## Cd3ZnTe4 in Pmm2
PBEsol results
average volume per atom: 32.5 Å³ per atom

## MgCdZnSe3 in #160, in the MgCdZnS3 lattice
GW (G0W0 from r²SCAN) results
computed lowest direct band-gap energy E_dir: 2.856 eV